Computed values

Nb2CN [R-3m]; DFT (PBEsol); lattice constant a 3.124 Å; lattice constant c 15.31 Å; density 8.153 g/cm³; mean distance to the nearest neighbour 2.185 Å; shortest distance between two atoms 2.159 Å
Sn3ZnO4 [Pmm2]; rVV10; lattice constant a 3.889 Å; lattice constant b 7.797 Å; lattice constant c 4.841 Å; density 5.492 g/cm³; mean distance to the nearest neighbour 2.141 Å; mean distance from Sn to its 4 nearest neighbours 2.261 Å
Y2Pt2BiSb [R3m], Si replacing Sb, 1/4 substitution; DFT (PBE); lattice constant a 4.697 Å; lattice constant c 23.15 Å; mean distance from the doped site to its 4 nearest neighbours 2.739 Å; change in volume per atom -1.079 %
InAu3O2 [R-3m]; DFT (PBEsol); lattice constant a 6.248 Å; lattice constant c 10.05 Å; density 10.81 g/cm³; mean distance to the nearest neighbour 2.095 Å; shortest distance between two atoms 2.030 Å
Pt2Si [P31m], Au substituting for Pt (11-fold site), 1 in 18; DFT (PBEsol); lattice constant a 6.469 Å; lattice constant c 3.580 Å; mean distance from the doped site to its 11 nearest neighbours 2.813 Å; change in volume per atom 0.590 %
rammelsbergite (NiAs2) [Pnnm]; DFT (PBEsol); lattice constant a 4.728 Å; lattice constant b 5.753 Å; lattice constant c 3.527 Å; density 7.219 g/cm³; mean distance to the nearest neighbour 2.329 Å; shortest distance between two atoms 2.329 Å; vs observed: a = 4.79 Å (oP6, on the paper's own axes), density = 7.091 g/cm³ (rammelsbergite, calculated from cell, X-ray)
hexagonal GeO2, In replacing Ge, 16.7% In-doped; DFT (PBE); lattice constant a 5.108 Å; lattice constant c 5.994 Å; mean distance from the doped site to its 4 nearest neighbours 2.063 Å; change in volume per atom 5.019 %
Ga3AlP4 [P3m1], Si replacing Ga (site 2 of 3), 16.7% Si-doped; DFT (PBEsol); lattice constant a 3.861 Å; lattice constant c 12.40 Å; mean distance from the doped site to its 4 nearest neighbours 2.284 Å; change in volume per atom -0.750 %
Zr4As5P3 [Pm]; DFT-LDA; lattice constant a 6.614 Å; lattice constant b 3.583 Å; lattice constant c 8.882 Å; β of the conventional cell 90.28 °
YNi2Si2 [I4/mmm], Cu replacing Ni, 25% Cu-doped; DFT (PBE); lattice constant a 3.976 Å; lattice constant c 9.648 Å; mean distance from the doped site to its 4 nearest neighbours 2.365 Å; change in volume per atom 1.276 %
SnSiO4 [I4_1/amd]; DFT (PBE); lattice constant a 6.569 Å; lattice constant c 6.124 Å; density 5.299 g/cm³; mean distance to the nearest neighbour 1.724 Å; shortest distance between two atoms 1.647 Å
Pb5Sn2S4Se3 [C2], P substituting for S (site 1 of 4), 1 in 8; DFT (PBEsol); lattice constant a 7.247 Å; lattice constant b 29.54 Å; lattice constant c 4.158 Å; mean distance from the doped site to its 6 nearest neighbours 2.848 Å; change in volume per atom -0.666 %
NaZnSb [P4/nmm], Ga substituting for Zn, 1 in 8; DFT (r2SCAN); lattice constant a 4.481 Å; lattice constant c 7.340 Å; mean distance from the doped site to its 4 nearest neighbours 2.775 Å; change in volume per atom 1.570 %
SrHfO3 [Pnma], Ta replacing Hf, 1/8 substitution; DFT (r2SCAN); lattice constant a 5.775 Å; lattice constant b 8.163 Å; lattice constant c 5.760 Å; mean distance from the doped site to its 6 nearest neighbours 2.030 Å; change in volume per atom -0.547 %
Ca2BiNbO6 [Amm2], W replacing Nb, 1/4 substitution; DFT (r2SCAN); lattice constant a 7.473 Å; lattice constant b 5.979 Å; lattice constant c 9.316 Å; mean distance from the doped site to its 4 nearest neighbours 1.826 Å; change in volume per atom -0.933 %
WO2F2, 2D slab; DFT (PBEsol); lattice constant a 5.440 Å; lattice constant b 5.453 Å; height between the outermost atoms 3.629 Å